Computed values

* Al2Ga2PAs3 [Pm], neutral point defect V_Al (next to 4 As), 32-site supercell, all Δμ = 0 relative to the elemental phases: SevenNet-0 (machine-learned potential) ΔE_f 2.48 eV
* SnGeO4 [I4_1md]: GGA-PBE a-axis lattice constant 6.601 Å, c lattice constant 6.141 Å, volumetric mass density 6.338 g/cc, nearest-neighbor distance averaged over all atoms 1.934 Å, minimum interatomic distance 1.895 Å
* SiGe [Cm], neutral point defect Ge_Si (next to 3 Ge and 1 Si), -2% equibiaxial strain in (11-20) ∥ cubic {110}, supercell size: 32 atoms, μ at the Ge-rich limit: WC (remark: doubtful: it includes the strain energy of another functional's geometry) ΔE_f 0.11 eV
* niobium monohydride (NbH) [I4/mmm], point defect Sb_Nb, 1 of 16 replaced: GGA-PBEsol DOS near E_F (about ±0.4 eV) 0.549 states/eV per atom
* GeCrTe3, isolated sheet: GGA-PBE largest atomic spin magnetic moment 3.284 Bohr magnetons
* Ga3TeSeS, isolated sheet: DFT-LDA (remark: doubtful: it includes the strain energy of another functional's geometry) ΔE_mix vs. isostructural 2D Ga3TeSe2 and 2D Ga3TeS2 0.599 meV atom⁻¹
* zirconium nitride (ZrN) [P6_3/mmc], (10-10) slab, film 11.0 angstroms in thickness: GGA-PBEsol surface energy per unit area 1.76 J m-2
* tantalum diphosphide (TaP2) [C2/m], (100) slab, film 15.4 angstroms in thickness: LAK calculated band-gap energy 0.00 eV